## Ti4Au3N3 (R-3m), plane: (0 0 1), along: 1 0 0
r2SCAN meta-GGA results
theoretical shear strength of the (001) planes in the a direction: 2.3 GPa
shear strain at peak stress: 5 %